DFT results

Compound  Space group  System  Method  Remark  Result
rhombohedral Al1 Ga1 O3  R32  -  LDA  doubtful  orientationally averaged effective hole mass (harmonic average) 1.457 m_e
rhombohedral ordered Mg0.375Cd0.625Se0.25Te0.75  R3m  -  r2SCAN+rVV10  -  orientationally averaged effective hole mass (harmonic average) 0.348 m_e
trigonal Al1 Ga1 In1 Sb3  P3m1  -  LAK  -  orientationally averaged effective hole mass (harmonic average) 0.110 m_e
monoclinic Lu1 O7 Sc1 Si2  C2  at a pressure of 8 GPa  PBEsol  -  orientationally averaged effective hole mass (harmonic average) 2.745 m_e
monoclinic Ag1 Al1 K4 Sn2  C2/m  -  PBE  doubtful: the gap is so narrow that the bands may be inverted  orientationally averaged effective hole mass (harmonic average) 0.843 m_e
hexagonal CsMgCl3  P63/mmc  -  LDA  -  orientationally averaged effective hole mass (harmonic average) 1.513 m_e
monoclinic ordered CuAlS1.5Se0.5  C2  -  PBEsol  -  orientationally averaged effective hole mass (harmonic average) 0.530 m_e
tetragonal Ba2AlTaO6 (barium aluminum tantalate)  P4/mmm  (100)-plane biaxial strain: +2%  LDA  -  orientationally averaged effective hole mass (harmonic average) 1.418 m_e; strain energy 10.14 meV per atom; ⟨σ∥⟩ (tension positive) 6.558 GPa
tetragonal NaLaTi2O6 (sodium lanthanum titanate)  I-42m  -  RPBE  doubtful  orientationally averaged effective hole mass (harmonic average) 2.002 m_e
AlBN2  P3m1  -  PBE  -  orientationally averaged effective hole mass (harmonic average) 0.855 m_e
Cd6SeSTe4  P3  -  PBE  -  orientationally averaged effective hole mass (harmonic average) 0.140 m_e
orthorhombic ScNbO4 (scandium niobate)  Pmn21  -  PBEsol  -  orientationally averaged effective hole mass (harmonic average) 2.231 m_e
Ba3PbTa2O9  P63/mmc  -  PBEsol  -  orientationally averaged effective hole mass (harmonic average) 0.882 m_e
rhombohedral Ba1 Ca1 O1 S1  R3m  -  PBE  -  orientationally averaged effective hole mass (harmonic average) 0.699 m_e
rhombohedral ordered In0.4Ga0.4Al0.2P  R3m  (0001)-plane biaxial strain: -3.6%  r2SCAN+rVV10  -  orientationally averaged effective hole mass (harmonic average) 0.311 m_e
MoSe2 (molybdenum diselenide)  -  2D slab  PBE  -  orientationally averaged effective hole mass (harmonic average) 0.632 m_e
rhombohedral ordered Ge0.2Si0.8  R3m  -  LDA  -  orientationally averaged effective hole mass (harmonic average) 0.192 m_e
WO3  Pm-3m  -1.5% uniaxial strain along [001]  PBE  doubtful  orientationally averaged effective hole mass (harmonic average) 1.735 m_e
trigonal Pb1 S2 Sn1  P3m1  -  rev-vdW-DF2  -  orientationally averaged effective hole mass (harmonic average) 0.234 m_e
beta-cristobalite silica  Fd-3m  uniaxially strained by +1.2% along [001]  PBE  doubtful  orientationally averaged effective hole mass (harmonic average) 1.418 m_e
monoclinic PbSe2O5 (lead diselenite)  P21/c  -  r²SCAN  -  orientationally averaged effective hole mass (harmonic average) 1.525 m_e
rhombohedral LiBiO3 (lithium bismuthate)  R-3  -  PBE  -  orientationally averaged effective hole mass (harmonic average) 3.535 m_e
orthorhombic Be1 Br1 Cl1  Ima2  -  PBE+D3(BJ)  doubtful  orientationally averaged effective hole mass (harmonic average) 3.275 m_e
monoclinic BaTi2O5 (barium dititanate)  C2/m  (001) in-plane biaxial strain of +3%, no out-of-plane cell relaxation  PBE  -  orientationally averaged effective hole mass (harmonic average) 3.431 m_e; ⟨σ∥⟩ (tension positive) 8.864 GPa
monoclinic ordered W0.5Mo0.5SSe  Pm  (001)-plane biaxial strain: -3%  GFN1-xTB (tight binding)  doubtful: it relaxed to a cell whose proportions differ from the given one's by over 8%  orientationally averaged effective hole mass (harmonic average) 1.102 m_e; strain energy 20.77 meV per atom; ⟨σ∥⟩ (tension positive) -6.496 GPa
trigonal Al1 Ga1 In1 P3  P3m1  (0001)-plane biaxial strain: +1%  PBE  -  orientationally averaged effective hole mass (harmonic average) 0.239 m_e
orthorhombic Bi1 Hf2 K1 O6  Amm2  (001) in-plane biaxial strain of +2.4%, no out-of-plane cell relaxation  PBE  -  orientationally averaged effective hole mass (harmonic average) 1.905 m_e; ⟨σ∥⟩ (tension positive) 7.731 GPa
Ga2InN3  R3  +1.6% uniaxial strain along [0001]  r²SCAN  -  orientationally averaged effective hole mass (harmonic average) 0.322 m_e; strain energy 2.831 meV per atom; longitudinal stress in uniaxial tension (+) or compression (−) 4.556 GPa
monoclinic ordered W0.75Mo0.25S1.5Te0.5  Pm  (001) in-plane biaxial strain of +1.5%, no out-of-plane cell relaxation  PBE+D3(BJ)  -  orientationally averaged effective hole mass (harmonic average) 0.774 m_e; strain energy 6.207 meV per atom; ⟨σ∥⟩ (tension positive) 3.485 GPa
monoclinic Au1 Cl4 In1  C2/m  at a pressure of 2 GPa  PBE+D3(BJ)  doubtful  orientationally averaged effective hole mass (harmonic average) 2.654 m_e
tetragonal ordered Hf0.5Ti0.5O2  P-4m2  at a pressure of 9 GPa  PBEsol  doubtful  orientationally averaged effective hole mass (harmonic average) 1.091 m_e
rhombohedral ordered Cd0.5Zn0.5S0.75Se0.25  R3m  uniaxially strained by +1.5% along [0001]  r²SCAN  -  orientationally averaged effective hole mass (harmonic average) 0.425 m_e; strain energy 1.440 meV per atom; longitudinal stress in uniaxial tension (+) or compression (−) 1.454 GPa